Computed values

GaInZnO4 in R3m, rhombohedral, substitutional vanadium impurity at the Ga site, modeled as ordered, q = +2 defects at 1E20/cm³, 300 K, single-mode relaxation-time approximation, no phonon scattering by electrons or holes by PBEsol (partly with r2SCAN force constants) + T-matrix and Boltzmann transport (remark: the same calculation in r2SCAN missed its lab check on dopants that give free carriers; the defect's scattering is probably a little low; the real, disordered material conducts heat much less well) -> MFP below which phonons contribute 50% of the lattice thermal conductivity 190 nm